First-principles data

| formula | space group | system | functional | remark | result |
|---|---|---|---|---|---|
| HfMoN2 | P-6m2 | - | DFT (PBE) | - | density of states within about 0.2 eV of the Fermi energy 0.444 states/eV per atom; average Fermi velocity 4.426 10⁵ m/s |
| Pt3In2 | P63/mmc | (0001) surface plane, 6.9 Å thick | DFT (PBEsol) | doubtful | density of states within about 0.2 eV of the Fermi energy 0.429 states/eV per atom |
| CuInO2 | R3m | - | DFT (r2SCAN) | - | density of states within about 0.2 eV of the Fermi energy 0.352 states/eV per atom; average Fermi velocity 1.858 10⁵ m/s |
| Fe5Ni | Cmmm | - | DFT (LDA) | - | density of states within about 0.2 eV of the Fermi energy 0.770 states/eV per atom; spin polarization near the Fermi level -60.98 %; max. atomic spin moment m_s 2.697 μ_B |
| ζ-Nb4C3 | - | (11-20) surface plane, 7.8 Å thick | DFT (PBEsol) | - | density of states within about 0.2 eV of the Fermi energy 0.621 states/eV per atom |
| Tl2WCl6 | Fm-3m | (111) surface plane, 17.4 Å thick | DFT (PBEsol) | - | density of states within about 0.2 eV of the Fermi energy 1.225 states/eV per atom |
| hcp Ir | P63/mmc | (10-10) surface plane, 14.1 Å thick | rSCAN | - | density of states within about 0.2 eV of the Fermi energy 1.265 states/eV per atom |
| RuAl2 | - | film with its surfaces parallel to the (10-10) planes, parent-cubic {211} orientation, with a thickness of about 15 Å | DFT (PBE) | doubtful | density of states within about 0.2 eV of the Fermi energy 0.584 states/eV per atom |
| C49 HfSi2 | Cmcm | (001) surface plane, 9.1 Å thick | DFT (PBEsol) | - | density of states within about 0.2 eV of the Fermi energy 0.292 states/eV per atom |
| CuAl3 | C2/m | (010) surface plane, 9.8 Å thick | DFT (PBEsol) | doubtful | density of states within about 0.2 eV of the Fermi energy 0.312 states/eV per atom |
| PtGe2 | Pnnm | (010) surface plane, 15.5 Å thick | optB86b-vdW | - | density of states within about 0.2 eV of the Fermi energy 0.448 states/eV per atom |
| Fe3CoPdNi | Amm2 | (010) surface, 3.7 Å film | DFT (PBE) | - | density of states within about 0.2 eV of the Fermi energy 1.050 states/eV per atom; spin polarization near the Fermi level -70.96 %; max. atomic spin moment m_s 2.977 μ_B |
| LaCu2Ge2 | I4/mmm | (100) surface plane, 8.5 Å thick | DFT (PBE) | - | density of states within about 0.2 eV of the Fermi energy 0.521 states/eV per atom |
| PdSe | P63/mmc | (11-20) surface plane, 7.6 Å thick | DFT (PBE) | - | density of states within about 0.2 eV of the Fermi energy 0.572 states/eV per atom |
| ScVMnCo | P4mm | (110) surface plane, 6.2 Å thick | DFT (PBE) | doubtful | density of states within about 0.2 eV of the Fermi energy 1.285 states/eV per atom |
| NiFe | R-3m | (10-10) surface plane, 5.0 Å thick | DFT (PBEsol) | doubtful | density of states within about 0.2 eV of the Fermi energy 1.070 states/eV per atom |